crystal & symmetry & case & theory & remark & electron work function [eV] & experimental value \\
\hline
bare Pd(111) & - & - & r²SCAN+rVV10 & - & 5.3 & - \\
Co (243) surface & Fm-3m, #225 & unreconstructed, vicinal to (111) & PBEsol & not checked against measurements & 4.7 & Co (fcc, Fm-3m): work function 5 eV \\